Computed values

Task: estimate the SCAN result for MgCdS2 [P-4m2].
Answer: energy of mixing from CdS and MgS in the F-43m structure -0.059 meV/atom